Simulation summary

formula, system, method, remark, in-plane infrared intensity Ix + Iy per cell [km/mol]
hydrogen-covered silicon (110), "band of the bend of SiH bonded to Ge and two Si (4 modes per cell) at the reacting site before the step H* + H* → H2(g) (at two bonded surface atoms (Si-H and Ge-H)), in-plane cell area of 1.3 nm²", DFT (PBEsol), "not checked against measurements; rough, from few k-points", 1300
α-cristobalite SiO2(101) with 4.9 single silanols per nm², "band of the wag of SiH2 bonded to I and O (mixed with the bend of OH bonded to Si; one mode per cell) at the reacting site after the step O-H* + SiH2I2 → O-SiH2I* + HI, 1.6 nm² cell", DFT (PBEsol), "not checked against measurements; the product may have lower forms; rough, from few k-points", 530